Simulation summary

Formula & Theory & Remark & Result \\
\hline
Rh–ligand bond breaking in Rh(CH3CH(CH2)CH3)F2* to produce RhF2* + CH3CH(CH2)CH3* on the Al/Rh-terminated RhAl(110) slab & optB88-vdW//rev-vdW-DF2 & the same calculation in rev-vdW-DF2 missed its lab check; no saddle, as the path falls straight to the products & energy of the proposed path's top above the adsorbed reactant 1.03 eV \\
the reaction Ta(N(CH3)2)4(NH)* → Ta(N(CH3)2)4* + NH* on N-terminated ε-TaN(10-11) & optB88-vdW//rev-vdW-DF2 & the same calculation in rev-vdW-DF2 missed its lab check; no saddle was found on the path & energy of the proposed path's top above the adsorbed reactant 0.44 eV \\
dissociation of adsorbed CH3CH(CH3)C(CH3)CH3 into adsorbed CH3C(CH3)C(CH3)CH3 and H on Ru(0001) & optB88-vdW//rev-vdW-DF2 & the same calculation in rev-vdW-DF2 missed its lab check; no saddle, as the path falls straight to the products & energy of the proposed path's top above the adsorbed reactant 0.26 eV \\
surface reaction HCl(ads) → Cl(ads) + H(ads) on Mo(110) & optB88-vdW//rev-vdW-DF2 & the same calculation in rev-vdW-DF2 missed its lab check; probably too high; no saddle, as the path falls straight to the products & energy of the proposed path's top above the adsorbed reactant 0.15 eV; energy of the proposed path's top relative to the gas-phase reactant -0.23 eV \\
Al(CH3)2Cl2* → Al(CH3)2Cl* + Cl* step on the Al-terminated γ-TiAl(110) slab & RPBE//rev-vdW-DF2 & no saddle was found on the path & energy of the proposed path's top above the adsorbed reactant 0.85 eV \\
cleavage of adsorbed cyclo[CH(SiI)CHCHCHCH] into adsorbed cyclopentadienyl and adsorbed SiI on the Si-terminated Mo3Si(110) surface & optB88-vdW//rev-vdW-DF2 & the same calculation in rev-vdW-DF2 missed its lab check; the barrier may be far too high, as the path may not begin at the reactant's lowest pose; no saddle was found on the path & energy of the proposed path's top above the adsorbed reactant 0.71 eV \\
the reaction AlH(CH3)2Cl* → AlH(CH3)2* + Cl* on Al/Co-terminated CoAl(110) & r2SCAN+rVV10//rev-vdW-DF2 & the same calculation in rev-vdW-DF2 missed its lab check; no saddle, as the path falls straight to the products; the slab's lower magnetic state isn't used; further bonds break past the saddle; the top lies below the separated reactants or products & energy of the proposed path's top above the adsorbed reactant -0.14 eV \\
CH3NC(CH2)NCH3(ads) → CH3NCNCH3(ads) + CH2(ads) on CoSi2(111) with Si termination & RPBE//rev-vdW-DF2 & no saddle, as the path falls straight to the products & energy of the proposed path's top above the adsorbed reactant 0.99 eV \\